Computed values

We ran r2SCAN+rVV10 with HSE06 band edges on spinel Mg₂GeO₄(111) on a monoclinic NiPS₃(001) substrate and found that its valence offset (film less substrate) is -4.23 eV and its conduction offset (film less substrate) is -1.98 eV. We ran r2SCAN+rVV10 with HSE06 band edges on cubic MgAl₂O₄(110) on an orthorhombic LaFeO₃(100) substrate and found that its valence offset (film less substrate) is -0.838 eV and its conduction offset (film less substrate) is 2.77 eV.